First-principles data

Compound	Space group	Case	Method	Remark	Conduction band minimum below the vacuum level [eV]	observed
tetragonal LaCuOSe(100) surface	P4/nmm	4.0 Å thick	r2SCAN	-	2.63	-
B2 CsI(110) surface	-	15.9 Å thick	r2SCAN	-	0.96	CsI (Pm-3m): electron affinity = 0.1 eV
chalcopyrite-type LiPN2(110) surface	-	6.4 Å thick	HSE06@PBE	-	2.43	-
monoclinic Si3GeC2O4	C2	free-standing 2D crystal, 2L	PBE+D3(BJ)	doubtful	4.51	-